{"formula": "aqueous Si(OH)F2-OSi(OH)3 + HF2⁻ reaction (Si–O cleavage, SiO2 cluster model)", "case": "3 added explicit waters, c(etchant) = 1 mol/L, along the associative path", "xc": "ωB97M-V/SMD//B3LYP-D4", "remark": "this method missed its lab check; the change with temperature is unreliable", "free energy of activation ΔG_act (80 °C, max. rise from reactants or any prior minimum) [kJ/mol]": 46.0, "per-bond log10 TST rate (rate in s⁻¹) for 1 M etchant at T = 80 °C": 6.1}
{"formula": "acidic Si–C hydrolysis (cluster: Si(OSiH3)3-CH3, model for: low-k SiCOH, etchant: aq. H3O⁺)", "case": "direct mechanism with no adduct intermediate, 3 additional explicit waters, etchant concentration 1 mol/L", "xc": "ωB97M-V/SMD//B3LYP-D4", "remark": "this method missed its lab check; the change with temperature is unreliable; probably too high, as the hydronium must stay beside the bond", "free energy of activation ΔG_act (80 °C, max. rise from reactants or any prior minimum) [kJ/mol]": 211.2, "per-bond log10 TST rate (rate in s⁻¹) for 1 M etchant at T = 80 °C": -18.4, "free energy of activation ΔG_act (160 °C, max. rise from reactants or any prior minimum) [kJ/mol]": 226.3, "per-bond log10 TST rate (rate in s⁻¹) for 1 M etchant at T = 160 °C": -14.3}
{"formula": "aqueous oxidation of the Si-C bond of Si(OH)3-CH3 (a cluster model of a low-k organosilicate) by peracetic acid", "case": "with 3 extra water molecules treated explicitly, 1 mol L⁻¹ etchant, oxidation via a multistep mechanism", "xc": "ωB97M-V/SMD//B3LYP-D4", "remark": "this method missed its lab check; the change with temperature is unreliable; probably too high, as this functional overestimates saddles with a long O-O bond", "free energy of activation ΔG_act (80 °C, max. rise from reactants or any prior minimum) [kJ/mol]": 172.6, "per-bond log10 TST rate (rate in s⁻¹) for 1 M etchant at T = 80 °C": -12.7}
{"formula": "the aqueous cleavage of the Si-N bond of Si(NHSiH3)2F-NHSiH3 (a cluster model of silicon nitride) by HCl", "case": "3 further explicit waters, etchant at 1 mol/L, its parts already together, associative path", "xc": "ωB97M-V/SMD//B3LYP-D4", "remark": "this method missed its lab check; the change with temperature is unreliable; ωB97M-V's Si-N barriers are far below those from measured etch rates", "effective activation Gibbs energy at 80 °C (maximum rise above the lowest preceding minimum, reactants and off-path minima included) [kJ/mol]": 82.4, "log₁₀(k_TST/s⁻¹) per bond (80 °C, [preassociated etchant] = 1 M)": 0.7}
{"formula": "aqueous cleavage of the Si-O bond of Si(CH3)2-O in the ring Si(CH3)2O(SiH2O)2 (a cluster model of a low-k organosilicate) by water", "case": "microsolvated by 3 additional waters, in pure water, direct adduct-free channel", "xc": "ωB97M-V/SMD//B3LYP-D4", "remark": "this method missed its lab check; the change with temperature is unreliable", "free energy of activation ΔG_act (80 °C, max. rise from reactants or any prior minimum) [kJ/mol]": 140.7, "log10 of the pseudo-first-order Eyring rate constant per bond in s⁻¹ at 80 °C in pure water": -7.9, "free energy of activation ΔG_act (160 °C, max. rise from reactants or any prior minimum) [kJ/mol]": 154.1, "log10 of the pseudo-first-order Eyring rate constant per bond in s⁻¹ at 160 °C in pure water": -5.6}
{"formula": "Si–C bond cleavage by H3PO4 in the low-k organosilicate cluster model SiF3-CH3 in aqueous solution", "case": "3 added explicit waters, c(etchant) = 1 mol/L, along the associative path", "xc": "ωB97M-V/SMD//B3LYP-D4", "remark": "this method missed its lab check; the change with temperature is unreliable", "free energy of activation ΔG_act (80 °C, max. rise from reactants or any prior minimum) [kJ/mol]": 172.9, "per-bond log10 TST rate (rate in s⁻¹) for 1 M etchant at T = 80 °C": -12.7, "free energy of activation ΔG_act (160 °C, max. rise from reactants or any prior minimum) [kJ/mol]": 189.9, "per-bond log10 TST rate (rate in s⁻¹) for 1 M etchant at T = 160 °C": -10.0}
{"formula": "oxidation of the Si–Si bond in the silicon cluster model SiF3–SiH3 by aqueous peracetic acid", "case": "with 3 extra water molecules treated explicitly, 1 mol L⁻¹ etchant, oxidation via a multistep mechanism", "xc": "ωB97M-V/SMD//B3LYP-D4", "remark": "this method missed its lab check; the change with temperature is unreliable", "free energy of activation ΔG_act (80 °C, max. rise from reactants or any prior minimum) [kJ/mol]": 62.9, "per-bond log10 TST rate (rate in s⁻¹) for 1 M etchant at T = 80 °C": 3.6}
{"formula": "attack of aqueous F⁻, accompanied by NH4⁺, on SiO2 (modeled by the SiF3-OSi(OH)3 cluster) with rupture of the Si–O bond", "case": "reactants plus 3 explicit H2O, preformed etchant complex conc. 1 M, associative mechanism", "xc": "ωB97M-V/SMD//B3LYP-D4", "remark": "this method missed its lab check; the change with temperature is unreliable", "free energy of activation ΔG_act (80 °C, max. rise from reactants or any prior minimum) [kJ/mol]": 41.1, "log₁₀(k_TST/s⁻¹) per bond (80 °C, [preassociated etchant] = 1 M)": 6.8}
{"formula": "aqueous oxidation of the Si-H bond of Si(SiH3)3-H (a cluster model of silicon) by peracetic acid with HF", "case": "extra explicit H2O: 3, etchant: 1 M and preassociated, oxidation: single-step", "xc": "ωB97M-V/SMD//B3LYP-D4", "remark": "this method missed its lab check; the change with temperature is unreliable; B3LYP-D4 and ωB97M-V disagree, so the saddle may be misplaced; probably too high, as this functional overestimates saddles with a long O-O bond", "free energy of activation ΔG_act (80 °C, max. rise from reactants or any prior minimum) [kJ/mol]": 149.9, "log₁₀(k_TST/s⁻¹) per bond (80 °C, [preassociated etchant] = 1 M)": -9.3}
{"formula": "aqueous oxidation of the Si-Si bond of SiH2-SiH2 in the ring SiH2(SiH2)3 (a cluster model of amorphous silicon) by H2O2", "case": "3 extra explicit waters, c(etchant) = 1 mol/L, oxidation in one step", "xc": "ωB97M-V/SMD//B3LYP-D4", "remark": "this method missed its lab check; the change with temperature is unreliable", "free energy of activation ΔG_act (80 °C, max. rise from reactants or any prior minimum) [kJ/mol]": 126.0, "per-bond log10 TST rate (rate in s⁻¹) for 1 M etchant at T = 80 °C": -5.8}
{"formula": "aqueous oxidation of the Si-H bond of Si(OSiH3)3-H (a cluster model of silicon's native oxide) by H2O2 with NH3", "case": "+3 explicit H2O, [preassociated etchant] = 1 M, stepwise oxidation", "xc": "ωB97M-V/SMD//B3LYP-D4", "remark": "this method missed its lab check; the change with temperature is unreliable", "free energy of activation ΔG_act (80 °C, max. rise from reactants or any prior minimum) [kJ/mol]": 102.5, "log₁₀(k_TST/s⁻¹) per bond (80 °C, [preassociated etchant] = 1 M)": -2.3}
{"formula": "F⁻-mediated splitting of SiH2F-GeH3 (SiGe model cluster) at its Si–Ge bond under aqueous conditions", "case": "3 added explicit waters, c(etchant) = 1 mol/L, along the associative path", "xc": "ωB97M-V/SMD//B3LYP-D4", "remark": "this method missed its lab check; the change with temperature is unreliable; ωB97M-V's barriers for Ge and SiGe are far above those from measured etch rates", "free energy of activation ΔG_act (80 °C, max. rise from reactants or any prior minimum) [kJ/mol]": 56.2, "per-bond log10 TST rate (rate in s⁻¹) for 1 M etchant at T = 80 °C": 4.5}
{"formula": "the aqueous cleavage of the Si-F bond of Si(OSiH3)3-F (a cluster model of fluorinated SiO2) by water (helped by H3PO4)", "case": "3 further explicit waters, etchant at 1 mol/L, associative path", "xc": "ωB97M-V/SMD//B3LYP-D4", "remark": "this method missed its lab check; the change with temperature is unreliable", "free energy of activation ΔG_act (80 °C, max. rise from reactants or any prior minimum) [kJ/mol]": 83.8, "per-bond log10 TST rate (rate in s⁻¹) for 1 M etchant at T = 80 °C": 0.5, "free energy of activation ΔG_act (160 °C, max. rise from reactants or any prior minimum) [kJ/mol]": 101.8, "per-bond log10 TST rate (rate in s⁻¹) for 1 M etchant at T = 160 °C": 0.7}
{"formula": "splitting of the Si–Si bond of the SiGe model cluster SiH2(OH)-Si(SiH3)2GeH3 in water with HF2⁻ as the etching species", "case": "3 added explicit waters, c(etchant) = 1 mol/L, along the associative path", "xc": "ωB97M-V/SMD//B3LYP-D4", "remark": "this method missed its lab check; the change with temperature is unreliable; rough, as its top isn't a saddle", "free energy of activation ΔG_act (80 °C, max. rise from reactants or any prior minimum) [kJ/mol]": 84.0, "per-bond log10 TST rate (rate in s⁻¹) for 1 M etchant at T = 80 °C": 0.4}
{"formula": "the aqueous cleavage of the Ge-N bond of Ge(OH)3-NH2 (a cluster model of the oxidised surface of a nitride of Ge) by OH⁻", "case": "3 further explicit waters, etchant at 1 mol/L, associative path", "xc": "ωB97M-V/SMD//B3LYP-D4", "remark": "this method missed its lab check; the change with temperature is unreliable", "free energy of activation ΔG_act (80 °C, max. rise from reactants or any prior minimum) [kJ/mol]": 39.7, "per-bond log10 TST rate (rate in s⁻¹) for 1 M etchant at T = 80 °C": 7.0}
{"formula": "the aqueous cleavage of the Ge-H bond of Ge(SiH3)(OH)2-H (a cluster model of SiGe) by OH⁻", "case": "3 further explicit waters, etchant at 1 mol/L, associative path", "xc": "ωB97M-V/SMD//B3LYP-D4", "remark": "this method missed its lab check; the change with temperature is unreliable; ωB97M-V's barriers for Ge and SiGe are far above those from measured etch rates", "free energy of activation ΔG_act (80 °C, max. rise from reactants or any prior minimum) [kJ/mol]": 98.7, "per-bond log10 TST rate (rate in s⁻¹) for 1 M etchant at T = 80 °C": -1.7}